formula & space group & system & theory & result \\
\hline
CoSi2 (cobalt disilicide) & - & A step (close-packed, with a square microfacet) on the (111) surface, fluorite structure, unreconstructed, terrace ending in a whole Si-Co-Si layer, one layer high, from the vicinal (223) surface with terraces 15.2 Å wide, second lowest-energy edge termination in PBEsol at midway chemical potentials, whose least coordinated atom is Si with 5 neighbours, stoichiometric, for the Si atom with 5 neighbours within 2.76 Å & PBEsol & outward displacement from the bulk site (normal to the vicinal surface) -0.08 Å; mean change in its bond lengths from the bulk -2.3 % \\
rutile TiO2 & P42/mnm & Al on Ti's site next to a vacancy of O, charge 0, spin 1/2, about C1 symmetry, nucleus: Ti with 6 O at 1.86 to 2.04 Å, 2.8 Å from the atom with the most spin & HSE06 & net spin on the atom (in its Voronoi cell) 0.135 electrons; net s spin on the atom (in its PAW sphere) 0.002 electrons; net p spin on the atom (in its PAW sphere) 0.001 electrons; net d spin on the atom (in its PAW sphere) 0.135 electrons \\